According to PBEsol, CsCl-type UAs(110) surface (t_film = 9.8 Å) (remark: doubtful: the result may have an error that comes from the set-up or the analysis) has a maximum local spin moment of 2.225 μ_B.